First-principles data

[DFT-LDA] tetragonal PtPdSi (space group I-4m2): heat of formation = -0.72 eV atom⁻¹
[DFT (PBEsol)] tetragonal CuAuAgIn (space group P4/mmm), (2,2) superlattice: heat of formation = -0.07 eV atom⁻¹
[DFT (PBEsol)] trigonal AgGaSeTe (space group P3m1): heat of formation = -0.16 eV atom⁻¹
[DFT (PBE)] tetragonal SnTiSe₄ (space group I-4): heat of formation = -0.58 eV atom⁻¹